DFT results

compound & case & method & remark & share of the conduction band edge on N [%] & spin splitting of the conduction band edge (minority minus majority) [eV] \\
\hline
N-doped Si$_{3}$Ge (P-4m2, 1.56% of Ge sites substituted, 1.9×10²⁰ cm⁻³) & chemically ordered alloy, neutral supercell dopants, host r2SCAN lattice constants, m site symmetry, SOC neglected & LAK on r²SCAN geometries & not checked against measurements; another form is close in energy, and other methods may prefer it & 2.1 & -0.078 \\